r²SCAN+U gives NaMg6NiO8 in I4/mmm, No. 139 an E_form of -2.61 eV/atom. r2SCAN gives LaAl in Cmcm, No. 63 an E_form of -0.41 eV/atom. r2SCAN predicts that TiNi5Ge in I4/mmm has an E_form of -0.37 eV/atom. r2SCAN predicts that delafossite silver aluminate in R-3m, No. 166 has an E_form of -2.18 eV/atom.